{"formula": "the gas-phase ligand exchange Sn(CH3)4 + SiH3N(CH3)2 → Sn(N(CH3)2)(CH3)3 + SiH3CH3", "xc": "PBE0-D3(BJ)//ωB97X-D3(BJ)", "remark": "not checked against measurements", "molar reaction enthalpy ΔrH at T = 298 K [kJ/mol]": 29.5}
{"formula": "gas-phase proton-transfer reaction Al(CH3)2Cl + CH3CH2OH → Al(CH3CH2O)(CH3)Cl + CH4", "xc": "PBE0-D3(BJ)//ωB97X-D3(BJ)", "molar reaction enthalpy ΔrH at T = 298 K [kJ/mol]": -134.5}
{"formula": "vapor-phase ligand metathesis of MoF5 with TiCl4 giving MoClF4 and TiCl3F", "xc": "PBE0-D3(BJ)//ωB97X-D3(BJ)", "remark": "not checked against measurements", "molar reaction enthalpy ΔrH at T = 298 K [kJ/mol]": -27.7}
{"formula": "gas-phase Cl/N(CH3)2 exchange between SnCl4 and Al(N(CH3)2)3 yielding Sn(N(CH3)2)Cl3 and Al(N(CH3)2)2Cl", "xc": "PW6B95-D3(BJ)//ωB97X-D3(BJ)", "remark": "not checked against measurements", "molar reaction enthalpy ΔrH at T = 298 K [kJ/mol]": -16.8}